DFT results

compound  space group  system  theory  remark  result
beta-Ga2O3  No. 12  point defect Fe_i, growth conditions chosen to minimise the dopant's formation energy, Fe chemical potential 0 eV referenced to the element  r2SCAN with HSE06 band edges  a lower state may be missing; not checked against measurements  formation energy (charge +2, Fermi level at VBM) -2.93 eV; formation energy (charge +1, Fermi level at VBM) 0.18 eV
quartz-type GeO2  -  point defect Ti_Ge, optimal growth conditions for doping, Ti at -4.72 eV and Ge at 0 eV on a chemical-potential scale where the pure elements are 0  r2SCAN with HSE06 band edges  the defect may not keep this charge in a larger cell; an unsure finite-size correction; not checked against measurements  formation energy (charge +4, Fermi level at VBM) -1.07 eV